HSE06 run on Cl occupying the oxygen site in underdense a-InGaZnO₄ (ρ = 5.24 g cm⁻³), O site originally coordinated by Ga (1.82 Å) and two In (2.15 and 2.19 Å) (remark: a learned potential made the glass; not checked against measurements; one site in one model) finished: Fermi level, counted upwards from the conduction band minimum, at which the ion takes two electrons and parts into a neutral O vacancy and a distant ion (charge +1) = 0.31 eV